Formula & System & Functional & Remark & Log10 of the reaction probability per collision (100 °C, high-pressure limit) & Log10 of the reaction probability per collision (200 °C, high-pressure limit) & Log10 of the reaction probability per collision (300 °C, high-pressure limit) & Log10 of the reaction probability per collision (400 °C, high-pressure limit) \\
\hline
gas-phase reaction HfCpCl3 + B(OH)(OSiH3)2 → Hf(OB(OSiH3)2)Cl3 + CpH & second reactant: a molecular model of boron's hydroxyl; surface modeled: silica & transition-state theory with Eckart tunneling on ωB97M-V//ωB97X-D3(BJ) & not checked against measurements; another of the model's groups binds in the highest saddle, which may lie too low; part of the path wasn't followed, so the barrier may be higher & -16.0 & -14.3 & -13.2 & -12.3 \\
gas-phase oxidative addition Ru(CH3)Cp(CO) + H2O → RuH(CH3)Cp(OH)(CO) & - & transition-state theory with Eckart tunneling on ωB97M-V//ωB97X-D3(BJ) & this method missed its lab check on rates; may be far slower at low pressure & -11.7 & -10.3 & -9.3 & -8.6 \\
gas-phase reaction Pt(CH$_3$)$_2$(cod) + SiCl$_4$ → Pt(CH$_3$)Cl(cod) + SiCl$_3$CH$_3$ & cod: 1,5-cyclooctadiene & transition-state theory with Eckart tunneling on ωB97M-V//ωB97X-D3(BJ) & not checked against measurements; part of the path wasn't followed, so the barrier may be higher & -23.2 & -19.6 & -17.3 & -15.6 \\
gas-phase protolysis Sc(MeCp)3 + HCOOH → Sc(HCOO)(MeCp)2 + MeCpH & MeCpH: 1-methylcyclopentadiene & transition-state theory with Eckart tunneling on ωB97M-V//ωB97X-D3(BJ) & this method missed its lab check on rates; overstated, as the saddle lies below the reactants & -0.2 & -1.2 & -1.9 & -2.5 \\
gas-phase oxidative addition Ru(CH3)Cp(CO) + CH3CH2I → Ru(C2H5)(CH3)CpI(CO) & - & transition-state theory with Eckart tunneling on ωB97M-V//ωB97X-D3(BJ) & this method missed its lab check on rates; may be far slower at low pressure; backside and radical paths weren't searched & -13.4 & -12.0 & -11.0 & -10.3 \\
reaction of Ni(tmeda)Cl$_2$ with F in the gas phase to form Ni(CH$_3$N(CH$_3$)CH$_2$CHN(CH$_3$)CH$_3$)Cl$_2$ + HF & tmeda: tetramethylethylenediamine & transition-state theory with Eckart tunneling on ωB97M-V//ωB97X-D3(BJ) & not checked against measurements; in ωB97M-V at 300 °C it's limited by collisions, so only an upper bound; spin-contaminated; part of the path wasn't followed, so the barrier may be higher; overstated, as the saddle lies below the reactants & 0.0 & 0.0 & 0.0 & 0.0 \\